formula	symmetry	method	lowest zone-centre optic mode frequency (negative when imaginary) [cm^-1]
In3Al2P5	I-4m2	PET-OMat-S (machine-learned potential)	57.56
AlSc$_{3}$N	No. 194	DFT-PBEsol	124.0